## monoclinic BaCa₃Sn₂Sb₄ (C2), at p = 4 GPa
mBEEF results
N(E) within ~0.2 eV of EF: 0.346 states/eV per atom

## monoclinic Sn₃Pb₃S₂Te₄ (Pm)
MACE-MPA-0 (machine-learned potential) results
bulk modulus: 31 GPa

## CuAg2NbS3Te (Cm), Cm order with 50% unlike pairs
DFT-PBEsol results
energy relative to the Cm ordering with 67% unlike pairs: 11.75 meV atom⁻¹

## PtSTe (F-43m)
hybrid DFT (HSE06) results
volume per atom: 25 Å3/atom

## hexagonal UV₂ (P6/mmm)
PBEsol+SOC results
N(E) within ~0.2 eV of EF: 2.340 states/eV per atom

## trigonal Ta₂WMoN₄ (P3m1), at p = 2 GPa
DFT (r2SCAN) results
volume per atom: 10 Å3/atom

## Cu2MgSiSSe3 (Cm)
PET-OMat-S (machine-learned potential) results
minimum optical phonon frequency ω_min at the Γ point (imaginary modes negative): 58.97 1/cm

## TiNbSb (I4mm)
hybrid DFT (HSE06) results
volume per atom: 18 Å3/atom

## monoclinic LiNiS₂ (C2/m), at p = 6 GPa
DFT (r2SCAN) results
N(E) within ~0.4 eV of EF: 0.601 states/eV per atom

## BaAu4Sb2 (R-3m)
DFT (r2SCAN) results
N(E) within ~0.2 eV of EF: 0.223 states/eV per atom

## BaSrMg5Hg5 (Pmmm), on the lattice of BaSrMg5Ag5
DFT (r2SCAN) results
average nearest-neighbour interatomic distance: 2.940 Å
average distance from the Hg site to its first coordination shell: 2.919 Å

## monoclinic C₆H₈Cl₂N₂Ni (P2/c)
SOGGA results
remark: doubtful: it includes the strain energy of another functional's geometry
formation energy: -0.2 eV atom⁻¹

## hexagonal ScI₃ (P6₃/m)
PBEsol+U results
remark: without LO-TO splitting
ω_max(Γ): 237 1/cm

## SrZnSi2O6 (R-3)
r2SCAN+D3(BJ)-ATM results
volume per atom: 12 Å3/atom

## HfTi4S10 (P-3m1), -3% biaxial strain in the (0001) plane
vdW-DF-cx results
N(E) within ~0.4 eV of EF: 0.214 states/eV per atom

## monoclinic FeNb₂S₆ (Cm), +1.6% uniaxial deformation along [010], cell otherwise fixed
DSH results
calculated minimum direct energy gap: 1.933 eV

## PdNi3Ge2 (P4mm)
PET-OMat-S (machine-learned potential) results
Hill shear modulus: 32.33 GPa
Young's modulus E in the Hill approximation: 90.94 GPa
second-order elastic constant C11: 185.1 GPa
second-order elastic constant C12: 159.3 GPa
second-order elastic constant C13: 124.9 GPa
second-order elastic constant C33: 282.2 GPa

## orthorhombic Pd₆CuAl₂ (Fmmm)
DFT-PBEsol results
N(E) within ~0.2 eV of EF: 0.343 states/eV per atom
Hill shear modulus: 63.33 GPa
Young's modulus E in the Hill approximation: 170.4 GPa
Poisson's ratio (Voigt–Reuss–Hill average): 0.345
vL (polycrystal): 5.164 km/s
aggregate shear-wave velocity VS: 2.510 km/s

## Hg3Be2S5 (R3m), -2% uniaxial strain along [0001]
DFT-PBEsol results
energy relative to the unstrained structure: 2.958 meV atom⁻¹
σ (uniaxial, tension positive): -2.231 GPa

## β-SnS, (001) biaxial strain, ε = +1%
PET-OMAD-S (machine-learned potential) results
energy relative to the unstrained structure: 0.921 meV atom⁻¹
average in-plane stress (σxx + σyy)/2 (tensile > 0): 0.623 GPa

## orthorhombic SO₂ (Aea2), -1% axial strain in the [010] direction
rev-vdW-DF2 results
calculated Eg: 2.5 eV

## orthorhombic Au₂HgSiSe₄ (Pmn2₁)
PET-OMAD-S (machine-learned potential) results
remark: without LO-TO splitting
ω_max(Γ): 407 1/cm

## hexagonal Hf₂ZrV₃N₆ (P6̄2m)
HSEsol results
N(E) within ~0.4 eV of EF: 0.385 states/eV per atom

## cubic Cd₆Si₂NF (Fm3̄m)
hybrid DFT (HSE06) results
N(E) within ~0.2 eV of EF: 0.250 states/eV per atom

## hexagonal BaCaAsH (P6₃mc)
MACE-MPA-0 (machine-learned potential) results
second-order elastic constant C44: 24.92 GPa
Poisson's ratio (Voigt–Reuss–Hill average): 0.269
vL (polycrystal): 3.898 km/s
aggregate shear-wave velocity VS: 2.190 km/s
Debye temperature ΘD from the average sound velocity: 237.3 K

## Sn2CdO3 (Pmn21)
SCAN results
average electron effective mass: 0.35 m_e

## tetragonal HfSc₂Cu (P4/mmm)
DFT-PBEsol results
D_calc: 7.125 g cm⁻³
average nearest-neighbour interatomic distance: 2.882 Å
cell parameter a: 3.137 Å
c lattice constant: 7.859 Å
avg. NN distance at the Sc site (13 neighbors): 3.055 Å

## orthorhombic MnCo (Pnma)
BEEF-vdW results
N(E) within ~0.2 eV of EF: 1.200 states/eV per atom

## orthorhombic Ru₃Ir₄Co (Amm2), +3% axial strain in the [100] direction
DFT-PBEsol results
volume per atom: 13 Å3/atom

## Hg5Zn2Se3Te4 (R3m)
PET-OMAD-S (machine-learned potential) results
bulk modulus: 46 GPa

## orthorhombic SrCa₂MoN₄ (Pmn2₁)
DFT (r2SCAN) results
remark: doubtful
reciprocal of the direction-averaged inverse hole effective mass: 1.794 m_e

## cubic Cs₂InBiBr₆ (Fm3̄m), (001) biaxial strain, ε = -1%
PET-OMat-S (machine-learned potential) results
energy relative to the unstrained structure: 0.939 meV atom⁻¹
average in-plane stress (σxx + σyy)/2 (tensile > 0): -0.359 GPa